First-principles data

[rev-vdW-DF2] Mo(NH3)(CO)/β-Mo2N(001) (mixed Mo/N termination): Mo–N bond length in the adsorbate = 2.25 Å, maximum N-H bond length within the adsorbate = 1.03 Å